compound; space group; system; functional; remark; Ti 2p core-level shift relative to the perfect crystal [eV]
tetragonal strontium titanium oxide; I4/mcm; La_Sr-V_O associate, charge +3, on the O site with 2 Ti at 1.96 Å and 4 Sr at 2.67 to 2.85 Å, atom: Ti with 5 O at 1.78 to 1.95 Å, 2.1 Å from the defect; HSE06 ΔSCF on r2SCAN geometries; such values missed their lab check, which had only other elements; -0.31